When rock-salt TiN is calculated with r2SCAN+rVV10, the G_iso is 206 GPa, the effective isotropic Young modulus Y is 503 GPa, the isotropic Poisson ratio ν is 0.223, the c11 is 638 GPa, the c12 is 135 GPa and the c13 is 135 GPa. In experiments on it, the shear modulus is 192 GPa (cubic), the Young's modulus is 440 GPa, the Poisson's ratio is 0.23 (298 K), the C11 is 625 GPa (cubic) and the C12 is 165 GPa (cubic).

When cubic CsPbCl₃ is calculated with optB86b-vdW, the G_iso is 10.6 GPa, the effective isotropic Young modulus Y is 27.9 GPa, the isotropic Poisson ratio ν is 0.316, the c11 is 59.7 GPa, the c12 is 8.0 GPa and the c13 is 8.0 GPa. As measured, CsPbCl3 (Pm-3m) has a shear modulus of 5.67 GPa (cubic perovskite, single crystal, 323 K, isotropic Hill average from single-crystal elastic constants, ultrasonic pulse) and a Poisson's ratio of 0.373 (cubic perovskite, 323 K, Hill average of single-crystal constants, pulse ultrasonic elastic constants).

We ran r2SCAN+rVV10 on o-Fe₇C₃ (space group Pnma, #62) and found that its G_iso is 94.8 GPa, its effective isotropic Young modulus Y is 253 GPa, its isotropic Poisson ratio ν is 0.335, its c11 is 376 GPa, its c12 is 181 GPa and its c13 is 183 GPa.

When huntite-type GdFe₃(BO₃)₄ is calculated with r2SCAN+U, the G_iso is 58.9 GPa, the effective isotropic Young modulus Y is 159 GPa, the isotropic Poisson ratio ν is 0.353, the c11 is 337 GPa, the c12 is 188 GPa and the c13 is 111 GPa.